First-principles data

Crystal; Space group; Case; Method; Volume per atom [Å³/atom]
Ba3SnS4; Pmm2; at 6 GPa; DFT (PBEsol); 25.8